Calculated properties

CsRbAl2S4 (space group C2), -2% uniaxial strain along [010]; PBEsol; lowest optical phonon at the zone centre (negative if imaginary) 32.15 cm⁻¹; mean electronic relative permittivity 3.615; long-wavelength refractive index (mean over directions) 1.901
GaNbF₆ (space group Fm-3m); SevenNet-0 (machine-learned potential); lowest optical phonon at the zone centre (negative if imaginary) -59.95 cm⁻¹
YAl₃O₆ (space group R3), +2.25% uniaxial strain along [0001], other dimensions held; PBEsol; lowest optical phonon at the zone centre (negative if imaginary) 164.2 cm⁻¹; mean electronic relative permittivity 3.758; long-wavelength refractive index (mean over directions) 1.939; birefringence (extraordinary less ordinary index) -0.030
FrPtH (space group Cmcm); r2SCAN; lowest optical phonon at the zone centre (negative if imaginary) 22.11 cm⁻¹
MAX-phase Mo₂GaC; LDA; lowest optical phonon at the zone centre (negative if imaginary) 84.64 cm⁻¹
AgRhS2 (space group R-3m); PBEsol; lowest optical phonon at the zone centre (negative if imaginary) 68.90 cm⁻¹
TaNi5 (space group P-62m), -4.5% uniaxial strain along [0001], other dimensions held; r2SCAN; lowest optical phonon at the zone centre (negative if imaginary) 158.6 cm⁻¹
In3AsS3 (space group Cm), +4.5% uniaxial strain along [001]; PBEsol; lowest optical phonon at the zone centre (negative if imaginary) 28.38 cm⁻¹
HfFe₅ (space group F-43m), at 2.5 GPa; r2SCAN; lowest optical phonon at the zone centre (negative if imaginary) 167.0 cm⁻¹
inverse perovskite Sr₃SnO, +0.8% uniaxial strain along [001]; AM05; lowest optical phonon at the zone centre (negative if imaginary) 82.33 cm⁻¹
Sn2CN4 (space group Aea2); PBEsol; lowest optical phonon at the zone centre (negative if imaginary) 37.04 cm⁻¹; mean electronic relative permittivity 4.475; long-wavelength refractive index (mean over directions) 2.115
PbCdSn₂Se₄ (space group C2/m); PBEsol; lowest optical phonon at the zone centre (negative if imaginary) 50.95 cm⁻¹
CaPtSn₂Si (space group I4mm); PET-OMat-S (machine-learned potential); lowest optical phonon at the zone centre (negative if imaginary) 65.51 cm⁻¹
LuInB₂O₆ (space group R-3); MACE-MPA-0 (machine-learned potential); lowest optical phonon at the zone centre (negative if imaginary) 118.6 cm⁻¹
matlockite-type BaFCl (space group P4/nmm), +1.2% shear strain between [001] and [110]; vdW-DF-cx; lowest optical phonon at the zone centre (negative if imaginary) 81.25 cm⁻¹
Ti3Co (space group Immm), +1.5% shear strain between [100] and [001]; PBEsol; lowest optical phonon at the zone centre (negative if imaginary) 146.0 cm⁻¹